DFT results

DFT-HSE06 predicts that the (110) surface of Mn3Co5Ni2 (P4/mmm) (6.9 Å film) (remark: not the ground state; doubtful: it includes the strain energy of another functional's geometry) has a surface energy of 0.46 J/m2.
optB88-vdW gives the neutral Vac_Sn defect in tetragonal Al1 Au2 Ba1 Sn1 (P4/nmm) (30-site supercell, all Δμ = 0 relative to the elemental phases) (remark: doubtful: it includes the strain energy of another functional's geometry) a formation energy of 0.48 eV.
DFT (LDA) predicts that a tetragonal Au1 Hf1 Pt2(1 1 0) slab (P4/mmm) (12.2-Å-thick slab) (remark: doubtful: it includes the strain energy of another functional's geometry) has a surface energy of 1.64 J/m2.
v2-sregTM predicts that a cubic Hf1 Ir2 Mn1(1 1 0) slab (Fm-3m) (6.7-Å-thick slab) has a work function of 4.65 eV.
r2SCAN+D3(BJ) gives the Zn_Ga defect in tetragonal Ga4 Pd3 Y1 (P4/mmm) (1 in every 16 substituted) a substitution energy of 0.32 eV.
DFT-r2SCAN gives tetragonal As7 Ga1 In6 (I-4m2) a lattice constant a of 4.272 Å and a lattice constant c of 42.41 Å.
DFT-PBEsol gives the Fe_Ir defect in tetragonal Ir1 O1 Ti3 (I4/mcm) (1 in every 8 substituted) a density of states within about 0.4 eV of the Fermi level of 0.767 states/eV per atom.
DFT-PBEsol gives the Mn_Zr defect in WC-type ZrTe (1 in every 18 substituted) a density of states within about 0.4 eV of the Fermi level of 0.356 states/eV per atom, a spin polarisation near the Fermi level of 15.64 %, a net spin moment of the cell of 3.679 μB and a largest spin moment on one atom of 3.839 μB.
HSE12s gives tetragonal ordered Cs0.5K0.5HBr2 (I422) a volume of 32.6 Å³/atom.
HSE03 predicts that a rhombohedral Ge4 Pd2 Pt1(11-20) slab (R-3m) (9.8-Å-thick slab) has a work function of 4.71 eV.
vdW-DF2 predicts that the neutral S_Mo defect (site 2 of 3) in hexagonal ordered MoS0.5Te1.5 (P-6m2) (36-site supercell, all Δμ = 0 relative to the elemental phases) (remark: doubtful: it includes the strain energy of another functional's geometry) has a formation energy of 3.48 eV.
DFT-r2SCAN predicts that TiSi3O8 (P2/m) has a calculated widest gap near the Fermi level of 1.586 eV and a calculated gap between filled and empty levels of 1.586 eV.